At the HSE06 hybrid DFT level, the C_N–Va_N center in beta-N4Si3 [P63/m] (charge +1, spin 1/2, on the N site with 3 Si at a mean 1.74 Å and the N site with 3 Si at a mean 1.74 Å, about C1 symmetry, nucleus: N with 3 Si at 1.72 to 1.74 Å, 2.8 Å from the atom with the most spin) (remark: this charge is never the stable one) shows a local p-channel spin population (PAW-sphere projection) of 0.017 electrons.